{"formula": "tetragonal LaCoGeN", "sg": "P4/nmm", "xc": "N12", "E_f [eV atom⁻¹]": -0.86}
{"formula": "orthorhombic Hf2FeSi", "sg": "Pmmn", "xc": "MACE-MPA-0 (machine-learned potential)", "E_f [eV atom⁻¹]": -0.57}
{"formula": "orthorhombic HfZrAg4", "sg": "Immm", "xc": "vdW-DF3-opt1", "remark": "doubtful: it includes the strain energy of another functional's geometry", "E_f [eV atom⁻¹]": -0.09}
{"formula": "orthorhombic CoNi4Cu3", "sg": "Cmmm", "xc": "DFT (LDA)", "E_f [eV atom⁻¹]": 0.06}
{"formula": "tetragonal BaPtN", "sg": "P42/mmc", "xc": "AM05", "remark": "doubtful: it includes the strain energy of another functional's geometry", "E_f [eV atom⁻¹]": -0.61}
{"formula": "cubic Mo2RuNiSi2", "sg": "F-43m", "xc": "DFT (r2SCAN)", "E_f [eV atom⁻¹]": -0.11}
{"formula": "orthorhombic Cs2Zn3Cd5P2As4", "sg": "Fmm2", "xc": "DFT (r2SCAN)", "E_f [eV atom⁻¹]": -0.33}
{"formula": "monoclinic Mn2TaS4", "sg": "C2/m", "xc": "TM", "remark": "doubtful: it includes the strain energy of another functional's geometry", "E_f [eV atom⁻¹]": -0.77}